First-principles data

1. BeZnO2 (Pmn21), -1% biaxial strain in the (001) plane: PBE energy difference ΔE with respect to the unstrained lattice 2.069 meV/atom, average in-plane stress (tensile positive) -3.350 GPa
2. SnCSi6 (R3m), (0001) plane strained biaxially by +1.5%, remaining dimensions unchanged: PBE energy difference ΔE with respect to the unstrained lattice 5.897 meV/atom, average in-plane stress (tensile positive) 3.244 GPa
3. In5AlN6 (P3m1), (0001) plane strained biaxially by -1.5%: PBE energy difference ΔE with respect to the unstrained lattice 5.800 meV/atom, average in-plane stress (tensile positive) -3.921 GPa
4. Al5NP4 (Imm2), +1.6% strain applied along the [010] axis: GFN1-xTB (tight binding) energy difference ΔE with respect to the unstrained lattice 1.542 meV/atom, σ (uniaxial, tension positive) 1.576 GPa
5. 3C-aluminium nitride, +0.75% strain applied along the [111] axis: PBE+D4 energy difference ΔE with respect to the unstrained lattice 0.746 meV/atom, σ (uniaxial, tension positive) 3.183 GPa
6. 2H-carborundum (P6_3mc), (0001) plane strained biaxially by -2%: Tersoff (force field) energy difference ΔE with respect to the unstrained lattice 15.96 meV/atom, average in-plane stress (tensile positive) -12.79 GPa
7. Al4TeSeS2 (P3m1), +1.5% biaxial strain in the (0001) plane, other dimensions held: HSE06 (remark: doubtful: it includes the strain energy of another functional's geometry) energy difference ΔE with respect to the unstrained lattice -5.525 meV/atom
8. Sc4InN5 (I4/mmm), +0.75% biaxial strain in the (001) plane: PBE energy difference ΔE with respect to the unstrained lattice 1.450 meV/atom, average in-plane stress (tensile positive) 2.754 GPa
9. ordered Sn0.25Ge0.75 (P-3m1), (0001) plane strained biaxially by +1.6%, remaining dimensions unchanged: RPBE energy difference ΔE with respect to the unstrained lattice 4.879 meV/atom, average in-plane stress (tensile positive) 1.780 GPa
10. zinc-blende GaAs (F-43m), -1% uniaxial strain along [111]: MACE-MPA-0 (machine-learned potential) energy difference ΔE with respect to the unstrained lattice 0.830 meV/atom, σ (uniaxial, tension positive) -1.126 GPa
11. PtPdSi (F-43m), +3% biaxial strain in the (001) plane, other dimensions held: PET-MAD-S 1.6 (machine-learned potential) energy difference ΔE with respect to the unstrained lattice 29.87 meV/atom, average in-plane stress (tensile positive) 9.722 GPa
12. CsHgSbSe3 (Cmc2_1), (100) plane strained biaxially by -1%: PET-OMat-S (machine-learned potential) energy difference ΔE with respect to the unstrained lattice 0.568 meV/atom, average in-plane stress (tensile positive) -0.273 GPa
13. La2MnSb4 (P-4m2), +5.4% shear strain between [100] and [001]: PET-OMat-S (machine-learned potential) energy difference ΔE with respect to the unstrained lattice 8.129 meV/atom, τ 1.649 GPa
14. wurtzite Si0.5Ge0.5 (P6_3mc), -0.75% strain applied along the [1-100] axis: PBEsol energy difference ΔE with respect to the unstrained lattice 0.597 meV/atom, σ (uniaxial, tension positive) -1.163 GPa
15. cubic rubidium silicofluoride, -0.5% strain applied along the [001] axis: PET-OMAD-S (machine-learned potential) energy difference ΔE with respect to the unstrained lattice 0.029 meV/atom, σ (uniaxial, tension positive) -0.108 GPa
16. NiZnGa4 (C2/m), (001) plane strained biaxially by -2.25%: MACE-MPA-0 (machine-learned potential) energy difference ΔE with respect to the unstrained lattice 6.072 meV/atom, average in-plane stress (tensile positive) -2.510 GPa
17. MgAgCu (Imma), +2% axial strain along [010] at fixed cross-section: PET-OMAD-S (machine-learned potential) energy difference ΔE with respect to the unstrained lattice 2.741 meV/atom, σ (uniaxial, tension positive) 2.614 GPa
18. Ba3AsPO8 (R3m), +1.5% strain applied along the [0001] axis: PET-OMat-S (machine-learned potential) energy difference ΔE with respect to the unstrained lattice 1.116 meV/atom, σ (uniaxial, tension positive) 1.457 GPa
19. Sc2Ge2Te5 (P-3m1), (0001) plane strained biaxially by +1.2%: LDA energy difference ΔE with respect to the unstrained lattice 2.273 meV/atom, average in-plane stress (tensile positive) 1.101 GPa
20. NbW2MoSe8 (Pmm2), -2.4% strain applied along the [001] axis: GFN1-xTB (tight binding) energy difference ΔE with respect to the unstrained lattice 4.936 meV/atom, σ (uniaxial, tension positive) -3.569 GPa
21. ScFeGe (P-62m), +1% biaxial strain in the (10-10) plane, other dimensions held: PET-OMat-S (machine-learned potential) energy difference ΔE with respect to the unstrained lattice 2.253 meV/atom, average in-plane stress (tensile positive) 2.264 GPa
22. 10H-ZnS (P63mc), -1% uniaxial strain along [11-20]: Stillinger-Weber (force field) energy difference ΔE with respect to the unstrained lattice 0.414 meV/atom, σ (uniaxial, tension positive) -0.702 GPa
23. Cs2NaAuCl6 (I4/mmm), (110) plane strained biaxially by -1.2%: PBE+D3(BJ) energy difference ΔE with respect to the unstrained lattice 1.083 meV/atom, average in-plane stress (tensile positive) -0.484 GPa
24. Ti3SnSe8, isolated sheet, strained +2% along both in-plane axes: CHGNet 0.3.0 (machine-learned potential) energy difference ΔE with respect to the unstrained lattice 3.491 meV/atom, mean normal membrane stress (tension positive) 0.568 N/m